Compound & Case & Method & Remark & Reaction threshold energy from thermochemistry at 0 K [eV] \\
\hline
gas-phase ion-pair formation e⁻ + ZnMe2(NCMe) → ZnMe(NCMe)⁺ + CH3⁻ + e⁻ & NCMe: acetonitrile & r2SCAN-D4//ωB97X-D3(BJ) & not checked against measurements & 7.89 \\